Calculated properties

crystal	space group	case	theory	result
Al$_2$InYN$_4$	I$\bar{4}$, No. 82	neutral In monovacancy (V$_{\mathrm{In}}$), 40-atom cell, from the pure elements	r2SCAN+rVV10	formation energy 5.51 eV
HgCd$_3$Ge$_2$Te$_8$	C2, No. 5	-	HSE06	mean electron effective mass 0.16 electron masses
ZrSc2Pt3Zn3	Amm2	-	BEEF-vdW	formation energy -0.84 eV per atom
PtSeTe	P-3m1	sheet, 1 layer	rev-vdW-DF2	work function 5.13 eV